First-principles data

compound  space group  case  method  result
RuNiGe4  No. 140  -  r²SCAN  density of states within about 0.4 eV of the Fermi level 0.391 states/eV per atom
Ba5Ga2Sb  No. 69  -  HSE06  density of states within about 0.4 eV of the Fermi level 0.744 states/eV per atom
HfCoNiSi3  No. 160  Au dopant on a Ni site (Au(Ni)), 1 in 4  PBEsol  density of states within about 0.4 eV of the Fermi level 0.445 states/eV per atom
Y3ScSb3Te  Amm2  -  SG4  density of states within about 0.4 eV of the Fermi level 0.318 states/eV per atom
NbV2C2  R-3m  neutral C vacancy, 35-atom cell  BEEF-vdW  density of states within about 0.4 eV of the Fermi level 0.544 states/eV per atom
Ti5Pd  No. 65  -  HISS  density of states within about 0.4 eV of the Fermi level 0.704 states/eV per atom; shear modulus (Hill average) 63.33 GPa; Young's modulus (Hill average) 165.2 GPa; Poisson's ratio (Hill average) 0.304
Ca8PN4  No. 216  -  r²SCAN  density of states within about 0.4 eV of the Fermi level 0.197 states/eV per atom
Cu3AsSe4  I-42m  Cr substituting for As, 1 in 4  optB88-vdW  density of states within about 0.4 eV of the Fermi level 0.468 states/eV per atom; spin polarisation near the Fermi level 6.86 %; net spin moment of the cell 1.893 μB; largest spin moment on one atom 2.541 μB
Cs2TaClBr5  No. 107  I dopant on a Cl site (I(Cl)), 1 in 4  r2SCAN+D3(BJ)-ATM  density of states within about 0.4 eV of the Fermi level 0.778 states/eV per atom
L12 Fe3Pt  No. 221  Ru dopant on a Fe site (Ru(Fe)), 1 in 24  LDA  density of states within about 0.4 eV of the Fermi level 1.573 states/eV per atom; spin polarisation near the Fermi level 4.24 %; net spin moment of the cell 51.75 μB; largest spin moment on one atom 2.343 μB
CoPt3Se6  R-3  -  r²SCAN  density of states within about 0.4 eV of the Fermi level 0.421 states/eV per atom; shear modulus (Hill average) 22.67 GPa; Young's modulus (Hill average) 61.17 GPa; elastic constant C11 148.4 GPa; elastic constant C12 63.35 GPa; elastic constant C13 45.72 GPa
Heusler HfCu2Al  No. 225  neutral missing Al atom (V(Al)), 32-atom cell  HSE12s  density of states within about 0.4 eV of the Fermi level 0.261 states/eV per atom
MgAuZn2  No. 139  -  HISS  density of states within about 0.4 eV of the Fermi level 0.188 states/eV per atom
delta-Cr  -  Hf substitutional (Hf(Cr)) (14-fold site), 1 in 32  PBEsol  density of states within about 0.4 eV of the Fermi level 0.828 states/eV per atom
ikunolite (Bi4S3)  -  -  rVV10  density of states within about 0.4 eV of the Fermi level 0.218 states/eV per atom
PtPd12In3  No. 123  -  r2SCAN+D3(BJ)-ATM+SOC  density of states within about 0.4 eV of the Fermi level 0.856 states/eV per atom
SrCa3Ir2Rh6  R3m  -  r²SCAN  density of states within about 0.4 eV of the Fermi level 0.914 states/eV per atom; energy of mixing from Ca2IrRh3 and Sr2IrRh3 in the R-3m structure 3.385 meV/atom
WIr2Rh  No. 38  Au dopant on an Ir site (Au(Ir)) (site 2 of 3), 1 in 16  HSE12  density of states within about 0.4 eV of the Fermi level 0.427 states/eV per atom
HfTi4NbN6  No. 6  Pb dopant on a Ti site (Pb(Ti)) (site 4 of 4), 1 in 8  OFR2  density of states within about 0.4 eV of the Fermi level 0.372 states/eV per atom
PdAu14In  Amm2  neutral Au vacancy (site 4 of 7), 32-atom cell  r2SCAN+D3(BJ)-ATM+SOC  density of states within about 0.4 eV of the Fermi level 0.288 states/eV per atom
NiAu3  No. 123  Cu dopant on an Au site (Cu(Au)) (next to 12 Au), 1 in 24  r2SCAN+SOC  density of states within about 0.4 eV of the Fermi level 0.829 states/eV per atom
ScMnFe4  No. 216  -  PBEsol  density of states within about 0.4 eV of the Fermi level 1.039 states/eV per atom; spin polarisation near the Fermi level 29.26 %; shear modulus (Hill average) 84.71 GPa; Young's modulus (Hill average) 218.6 GPa; elastic constant C11 266.7 GPa; elastic constant C12 126.9 GPa
MnPt14Pd  No. 123  -  PBEsol  density of states within about 0.4 eV of the Fermi level 1.329 states/eV per atom; spin polarisation near the Fermi level 8.89 %; largest spin moment on one atom 3.723 μB
Mg5Zn3  P63/mcm  Au substituting for Mg (8-fold site), 1 in 20  PBEsol  density of states within about 0.4 eV of the Fermi level 0.333 states/eV per atom
Ti8CO4  No. 115  neutral missing Ti atom (V(Ti)) (next to 3 O), 26-atom cell  PBEsol  density of states within about 0.4 eV of the Fermi level 0.629 states/eV per atom
Ta4W3Mo  No. 47  -  rev-vdW-DF2  density of states within about 0.4 eV of the Fermi level 0.785 states/eV per atom
Nb3V2C2N3  P3m1  Zr substituting for Nb (site 1 of 3), 1 in 12  PBEsol  density of states within about 0.4 eV of the Fermi level 0.539 states/eV per atom
B2 RuAl  No. 221  Hf dopant on an Al site (Hf(Al)), 1 in 16  PBEsol  density of states within about 0.4 eV of the Fermi level 0.748 states/eV per atom
Sr2Ni4SnAs3  No. 115  Pb dopant on a Sn site (Pb(Sn)), 1 in 4  r²SCAN  density of states within about 0.4 eV of the Fermi level 0.613 states/eV per atom
ScTa5Nb10C8  No. 156  middle pair  PBEsol  density of states within about 0.4 eV of the Fermi level 0.526 states/eV per atom
VWCr2  Fm-3m  neutral V vacancy, 32-atom cell  revTPSS  density of states within about 0.4 eV of the Fermi level 0.832 states/eV per atom
InAlBSb3  No. 44  neutral missing In atom (V(In)), 30-atom cell  r²SCAN  density of states within about 0.4 eV of the Fermi level 0.190 states/eV per atom